Calculated properties

crystal	system	method	remark	result
Rh(cyclo[C(CHCH3)CHCHCHCH])(cod) adsorbed on Rh(100)	cod: 1,5-cyclooctadiene	optB88-vdW//rev-vdW-DF2	the same calculation in rev-vdW-DF2 missed its lab check; an adsorbate's ring lies on the surface, and has nearly left its metal; some starts fell apart, so it may be short-lived	formation energy (reference species: Rh(s), CH4(g), H2(g)) 11.59 eV
F on O's site in amorphous In-Zn oxide (In:Zn = 1:3)	at an O site originally bonded to Zn at 1.95 Å, Zn at 2.00 Å, Zn at 2.03 Å, In at 2.05 Å, Fermi level at the conduction band minimum, against ½F2 and ½O2	HSE06	a learned potential made the glass; not checked against measurements; one site in one model; includes a lasting rearrangement of the glass	energy required to form the defect in charge state +1 -1.17 eV
near-interface O interstitial in the o-HfO2(100)/a-SiO2 stack	0.5 Å into the amorphous SiO2 from interface 1, bonded to 1 Hf + 1 O at charge +1, bonded to 1 Hf + 1 Si at charge -2, Fermi level at the VBM of orthorhombic HfO2, against O2 molecules	HISS	one site in one model; not checked against measurements	formation energy of the +1 charge state -1.44 eV; formation energy of the 0 charge state 1.24 eV; formation energy of the -1 charge state 4.30 eV; formation energy of the -2 charge state 6.47 eV
atomic H coadsorbed with a pre-existing CH2CHCH2 adlayer (5.2 nm⁻²) on Si-terminated NiSi2(111)	1.15 nm² cell	optB88-vdW//rev-vdW-DF2	the same calculation in rev-vdW-DF2 missed its lab check on clean surfaces; the surface itself rearranges; the layer has a lower arrangement that the search missed; the search may have missed a lower arrangement of the layer	ΔEf (vs. H2(g)) -0.68 eV; ΔE_ads relative to the clean surface (positive = weaker adsorption) -0.38 eV